Simulation summary

Crystal  Symmetry  Theory  Remark  Result
LuZnPO  R-3m  DFT (PBEsol)  -  lowest optical phonon at the zone centre (negative if imaginary) 80.33 cm⁻¹
monoclinic Cd₅S₂Se₄Sn  C2/m  PET-MAD-S 1.6 (machine-learned potential)  -  lowest optical phonon at the zone centre (negative if imaginary) 40.86 cm⁻¹
orthorhombic GeMnO₈Sb₂  Cmmm  SevenNet-l3i5 (machine-learned potential)  not the ground state  lowest optical phonon at the zone centre (negative if imaginary) 121.7 cm⁻¹
tetragonal Ca₂O₄W  I4/mmm  PET-OMat-S (machine-learned potential)  -  lowest optical phonon at the zone centre (negative if imaginary) -78.23 cm⁻¹
tetragonal Ag₂AlGaSe₄  I4̄  DFT (PBEsol)  -  lowest optical phonon at the zone centre (negative if imaginary) 26.22 cm⁻¹; onset of strong absorption (10 per μm) 2.074 eV; reflectance at 589 nm 31.92 %; refractive index at 589 nm 3.517; extinction coefficient at 589 nm 0.510; refractive index at 193 nm 1.844
Cr2InC  P63/mmc  PET-OMat-S (machine-learned potential)  -  lowest optical phonon at the zone centre (negative if imaginary) 62.14 cm⁻¹
tetragonal Co₂FeSn  P4/mmm  DFT (PBEsol)  -  lowest optical phonon at the zone centre (negative if imaginary) 113.4 cm⁻¹
tetragonal Mn₂SmSn₂  I4/mmm  SevenNet-0 (machine-learned potential)  not the ground state  lowest optical phonon at the zone centre (negative if imaginary) 49.40 cm⁻¹